Computed values

According to transition-state theory on rev-vdW-DF2//r2SCAN+rVV10, the reaction Ge2H6(g) → GeH3* + GeH3* (dissociative adsorption; the two halves go to facing atoms of two dimer rows) at whichever two nearby dimer atoms give the lowest path (bare Si and bare Si) on clean Si(001)-(2×1) under +1.5% biaxial strain (A = 2.44 nm² per surface cell) (remark: r2SCAN+rVV10 missed its lab check on barriers; a barrierless path may exist; a spin crossing wasn't calculated; the path was followed in a higher electronic state) has a log10 k<sub>ads</sub>→TS (k in s⁻¹) at 400 °C of 8.1 and a log10 k<sub>ads</sub>→TS (k in s⁻¹) at 600 °C of 9.2.
At the HSE06 ΔSCF on r2SCAN+rVV10 geometries level, a C atom (in C5HF6O2; bonded to 3 F and C; C-F 1.32 to 1.39 Å, C-C 1.55 Å) of reacted hexafluoroacetylacetone (enol) (split into C5HF6O2 (on Hf) and H (on O)) on fluorinated monoclinic HfO2(001), with 7.6 bridging F per nm² (coverage 0.95 per nm²) (remark: its lab check passed, but had no case like this; one of several forms of this termination; the surface is metastable, as it has a lower form; other products may be lower; less sure, as electrons probably drifted into a level that the hole pulls down) shows a C 1s binding energy (referenced to the vacuum level of the adsorbate-free surface, calibrated to one measured line) of 298.78 eV.
At the r2SCAN molecular dynamics level, the recoil ejection of H from the surface of hydroxylated MgO(111), with 13.1 bridging OH per nm² (kick along the outward normal to the H atom, which has 1 H-O bond to the surface and is outermost, 0.91 nm² cell at 0 K, one trajectory after a recoil of 5.644 eV) shows an atomic-sphere magnetic moment of the H at t = 1.81 fs of 0.00 μB, an atomic-sphere magnetic moment of the H at t = 4.72 fs of 0.30 μB, an atomic-sphere magnetic moment of the H at t = 9.66 fs of 0.36 μB and an atomic-sphere magnetic moment of the H at t = 16.9 fs of 0.38 μB.
At the optB86b-vdW on r2SCAN geometries level, Cr diffusing by the vacancy mechanism in Ti<sub>5</sub>Si<sub>3</sub> (P6<sub>3</sub>/mcm, #193) (substitutional on the Ti site, paired with V_Ti) (remark: the same calculation in r2SCAN missed its lab check) shows a diffusion activation energy at constant vacancy concentration of 2.99 eV.
At the r2SCAN+rVV10 level, the band of the torsion of CH3 bonded to three Mo (one mode per cell) at the reacting site after the step NMe2* → NMe* + CH3* (earlier: NMe2 is adsorbed alone) on adsorbate-free Mo(110) (in-plane cell area of 1.1 nm²) (remark: not checked against measurements; the product may have lower forms) shows an IR intensity per cell with the field normal to the surface of 0.0 km/mol.
At the LAK on r2SCAN geometries level, a Ga atom (with a share of the trapped electrons; neighbours O at 1.85, 1.92 and 1.97 Å; nearest metal Zn at 2.44 Å; 1.44 Å from the defect) at an O vacancy with one H 2.4 Å away (charge -1; as H on metal; the missing O was bonded to 3 Ga; the metals nearest to the vacant site are Ga at 1.4 Å, Zn at 2.0 Å, Ga at 2.3 Å, Zn at 3.0 Å and Ga at 3.2 Å) in amorphous In-Ga-Zn-O (In:Ga:Zn = 1:2:1) (remark: such values missed their lab check; a learned potential made the glass; metals trap two of the electrons, and in HSE06 such forms are almost never as stable as charge +1) shows a C_Q (e²qQ/h) of ⁷¹Ga of -31.2 MHz and an EFG asymmetry parameter η of 0.29.
At the optB88-vdW//rev-vdW-DF2 level, the reaction SiH3N(CH3)2* → N(CH3)2* + SiH3* on Si-terminated IrSi(011) (axes b < a < c) precovered with 7.6 Cl per nm² (in-plane cell area 1.57 nm²) (remark: the same calculation in rev-vdW-DF2 missed its lab check on clean surfaces' barriers; the layer rearranges into a higher form than its reference, and a lower one may exist; it binds differently on the clean surface; the clean surface's value is doubtful) shows an E<sub>TS</sub>(covered) − E<sub>TS</sub>(clean), both relative to the gas phase of 2.66 eV.
According to PBE0-D3(BJ)//ωB97X-D3(BJ), the gas-phase dissociative electron attachment e⁻ + NbCl4(OtBu) → NbCl3(OtBu) + Cl⁻ (remark: not checked against measurements) has a 0 K thermochemical limit for the reaction of -0.31 eV.
According to HSE06 hybrid DFT, a defect pair of a vacancy on the N sublattice and P at the Si position (V<sub>N</sub>–P<sub>Si</sub>) in beta-Si<sub>3</sub>N<sub>4</sub> (3-fold Si-coordinated N site, mean distance 1.74 Å, total magnetic moment 0 μB for q = -2 and 1 μB for q = -3) (remark: it has rearranged away from the named sites; other motions may carry the capture; such barriers missed their lab check, and real ones can be far lower) has a non-radiative hole-capture barrier by Marcus theory, starting from charge state -3 of 1.21 eV.
At the r2SCAN meta-GGA level, Fe at the Ru position (Fe<sub>Ru</sub>) in Ru<sub>2</sub>Al<sub>3</sub> (I4/mmm, #139) shows a partial charge on iron from Bader analysis of -0.76 e, a local magnetic moment on Fe of 2.30 μB, a relaxation volume ΔV<sub>rel</sub> of 0.2 Å3, a shortest Fe-Al interatomic distance of 2.61 angstrom and a shortest Fe-Ru interatomic distance of 2.68 angstrom.
According to DFT-LDA, a parallel bilayer of CdCl2 on ZrSe2 in AbC BcA stacking (sites lettered from the bottom, anions in capitals, strained to a common lattice) (remark: not checked against measurements) has a relative energy with respect to AbC AbC stacking of 14.51 meV per unit cell, a vdW gap d<sub>vdW</sub> (atomic plane to atomic plane) of 2.987 angstrom, an electrostatic potential jump from the vacuum below to the vacuum above of 32.1 mV, a rigid-layer shear (C) mode frequency of 12.5 1/cm and an interlayer breathing mode frequency in the rigid-layer approximation of 32.1 1/cm.
According to r2SCAN ΔSCF on r2SCAN+rVV10 geometries, an F atom (in F4W; bonded to W) of the adsorbed product of the step WF5* → WF4* + F* (earlier: WF6 dissociates at its bond to F) on bare W(110) (coverage 0.88 per nm²) (remark: its lab check passed, but had no case like this; the product may have lower forms) has a F 1s core-level binding energy (CLBE, Fermi-level reference, aligned to one measured peak) of 684.60 eV.
At the r2SCAN-D4//ωB97X-D3(BJ) level, the gas-phase oxygen transfer NbCp(CO)3 + N2O → NbOCp(CO)3 + N2 (remark: the same calculation in ωB97M-V missed its lab check on activation energies; a far lower saddle may exist) shows an enthalpy of activation at 298 K (singlet pathway, from separated reactants) of -19.1 kJ/mol.
According to HSE06 on r2SCAN geometries, vanadium-doped R3m InGaZnO<sub>4</sub> with a dopant concentration of 1.4×10²¹ cm⁻³ (11.1% of the indium sites) (Ga/Zn layer-ordered crystal, periodic neutral dopants on C<sub>s</sub> sites, pristine r2SCAN cell, no SOC) (remark: not checked against measurements; another form is close in energy, and other methods may prefer it; the relaxation didn't fully converge) has a V d-band center (minority spin, in the conduction band) relative to the valence band maximum of 5.43 eV, a bottom of the minority-spin V d level in the conduction band above the valence band edge of 5.33 eV, a minority-spin V d CB-resonance top, E − E<sub>VBM</sub> of 5.50 eV, an occupation of the minority-spin V d state in the CB of 0.0 % and a fraction on the vanadium atom of the minority-spin V d level in the conduction band of 79 %.
At the r2SCAN meta-GGA level, diffusion of the Cl<sub>O</sub>-V<sub>O</sub> complex in rhombohedral perovskite LaAlO<sub>3</sub> (path: the lowest for long-range travel, charge +3) (remark: rough, as the host's stress is far from linear; the pair may not be bound; a rival form or path lies close; an unconfirmed saddle; it may have changed its form; not checked against measurements) shows an E<sub>m</sub> under [100] uniaxial stress at +1% strain (most favourable orientation) of 1.068 eV.
According to one-shot HSE06 on r2SCAN+rVV10 orbitals and geometries, a Pbcn ZrO<sub>2</sub> (010) slab in vacuum (6 cation layers) (orientation given for a 5.0 × 5.6 × 5.2 Å bulk cell, each surface carrying 1 adsorbed H<sub>2</sub>O per 26 Å²) (remark: not checked against measurements; the Pbcn crystal isn't quite a minimum; it may have no barrier to the lower form; sensitive to the arrangement of H; only metastable; the k-mesh can miss a band edge) has an EA (bulk band edge, mean of both faces) of 1.94 eV.